DFT (PBEsol) run on AgGa (space group P-6m2) finished: K0 = 95 GPa
PBEsol+DMFT run on VPd2Pt (space group P4/mmm), -0.8% biaxial strain in the (100) plane finished: largest lasting magnetic moment of any d shell in the paramagnetic regime = 1.436 Bohr magnetons, max. instantaneous d moment = 2.281 Bohr magnetons, mass enhancement m*/m = 2.236
DFT (PBEsol) run on Mn2BaSbAs (space group I4mm) (remark: not the ground state; without LO-TO splitting) finished: highest optical phonon frequency at Γ = 277 1/cm
r2SCAN+D3(BJ) run on AlAgCs2Cl6 (space group Fm-3m) finished: static k value = 7.8
DFT (r2SCAN) run on Co4HfNbSi4 (space group Cmmm), on the lattice of Co4HfZrSi4 finished: room-temperature resistivity = 19.6 μΩ-cm
MACE-MPA-0 (machine-learned potential) run on Pt4Sc4GdLaMg2 (space group C2/m) finished: transverse acoustic velocity vT in polycrystalline form = 1.856 km/s, θD^el = 222.2 K
r2SCAN+D3(BJ) run on YAlO3 (space group Pnma) finished: calculated direct gap Eg,dir = 6.280 eV
SevenNet-0 (machine-learned potential) run on Hf4Ni (space group I4/m), at 6 GPa finished: average volume per atom = 18.8 Å³/atom